Calculated properties

We ran ωB97M-V without VV10//ωB97X-D3(BJ) on gaseous Pd(hfac)2 (name: bis(hexafluoroacetylacetonato)palladium) (remark: not checked against measurements) and found that its orientationally averaged static electronic polarizability is 27.6 Å^3.
When gaseous CuCp(py) (name: (cyclopentadienyl)(pyridine)copper) is calculated with ωB97M-V without VV10//ωB97X-D3(BJ) (remark: not checked against measurements), the orientationally averaged static electronic polarizability is 21.8 Å^3.